Simulation summary

Task: estimate the rev-vdW-DF2//r2SCAN+rVV10 result for the etch step (*C)3CH + CF3(g) → (*C)3C• + CHF3(g) (CF3• taking H) on diamond(111) bearing one H atom on each of its top C atoms (simulation box with 0.88 nm² in-plane area) (remark: not checked against measurements).
Answer: energy of adsorption before reaction (negative = favourable) -0.18 eV, reaction energy from separated reactants to separated products -0.23 eV, E(adsorbed products) − E(separated reactants) -0.51 eV and desorption energy E_des of the volatile product 0.28 eV

Q: What does r2SCAN+rVV10 give for the etch step (*Si)2(*SiI)SiI + H2O(g) → (*Si)2SiI(OH) + *SiHI (H2O breaking the Si-Si dimer bond) on Si(100)-(2×1), with one I on each dimer atom (1.18 nm² cell) (remark: not checked against measurements; includes the strain of a crowded layer)?
A: The energy of adsorption before reaction (negative = favourable) is -0.20 eV and the reaction energy ΔEr (product relative to isolated reactants) is 0.66 eV.

Task: estimate the r2SCAN+rVV10 result for the reaction O-Ge(OEt)3* + H2O → O-Ge(OH)(OEt)2* + EtOH (co-reactant's ligand exchange; following O-H* + Ge(OEt)4 → O-Ge(OEt)3* + EtOH; the grafted Ge is bonded to one O of the surface) on hydroxylated α-cristobalite SiO2(101) (single silanols, 4.9 OH/nm²) (simulation box cross-sectional area: 1.63 nm2) (remark: not checked against measurements).
Answer: pre-reaction adsorption energy (negative = energetically favorable) -0.77 eV, reaction energy from separated reactants to separated products 0.36 eV, net energy change from isolated reactants to isolated products at the most favorable site examined 0.14 eV, ΔE_rxn from separated reactants to products still adsorbed on the surface -0.54 eV and E_des of the gas-phase product 0.90 eV

Task: estimate the rev-vdW-DF2//r2SCAN+rVV10 result for the etch step (*N)2(*NH)SiF + HF(g) → (*N)2SiF2···*NH2 (HF adding across the Si-N back bond (to *NH)) on β-Si3N4(0001) with surface densities of 6.0 NH2/nm² and 6.0 NH/nm² (periodic surface cell, 1.50 nm² in area) (remark: not checked against measurements).
Answer: adsorption energy of the reactant in the initial state, negative when bound -0.74 eV, ΔE from the separated reactants to the product 0.22 eV and minimum ΔE_rxn over the sites sampled (separated reactants → product) 0.16 eV

Task: estimate the HSE06-D3(BJ)//r2SCAN+rVV10 result for the reaction P(SiH3)3(g) → P(SiH3)2* + SiH3* (dissociative adsorption; P(SiH3)2 goes to the Ge adatom and SiH3 to the Ge rest atom) at an adatom and the nearest rest atom (bare Ge and bare Ge) on clean (111) surface of germanium in its 2×2 adatom reconstruction (slab model with a 1.66 nm² lateral cell) (remark: not checked against measurements).
Answer: ΔE_ads before reaction (negative if bound) -1.14 eV and ΔE_rxn from the separated reactants to the product -1.86 eV

Task: estimate the RPBE//r2SCAN+rVV10 result for the reaction Al(CH3)3(g) → Al(CH3)2* + CH3* (dissociative adsorption; Al(CH3)2 goes to the As atom and CH3 to the In atom) at a threefold atom at the trench's edge and the dimer atom that it bears (bare In and bare As) on clean InAs(001) with the β2(2×4) reconstruction (slab model with a 2.96 nm² lateral cell) (remark: not checked against measurements).
Answer: ΔE_ads before reaction (negative if bound) 0.02 eV and ΔE_rxn from the separated reactants to the product -0.02 eV

Task: estimate the RPBE//r2SCAN+rVV10 result for the reaction O-H* + B(OEt)3 → O-B(OEt)2* + EtOH (first ligand exchange) on (0001) surface of α-Al2O3, hydroxylated with 15.3 bridging OH per nm² (simulation box cross-sectional area: 1.37 nm2) (remark: not checked against measurements).
Answer: pre-reaction adsorption energy (negative = energetically favorable) 0.40 eV, reaction energy from separated reactants to separated products 0.55 eV, ΔE_rxn from separated reactants to products still adsorbed on the surface 0.50 eV and E_des of the gas-phase product 0.04 eV

Q: What does rev-vdW-DF2//r2SCAN+rVV10 give for the etch step *Ga + *OH + HI(g) → *Ga-I + H2O(g) (HI turning OH into H2O) on hydroxylated β-Ga2O3(010), with 5.8 terminal OH and 5.8 bridging OH per nm² (1.37 nm² cell) (remark: not checked against measurements)?
A: The energy of adsorption before reaction (negative = favourable) is -0.36 eV, the reaction energy from separated reactants to separated products is -0.07 eV, the net energy change from separated reactants to separated products at the best site located is -0.67 eV and the E(adsorbed products) − E(separated reactants) is -1.30 eV.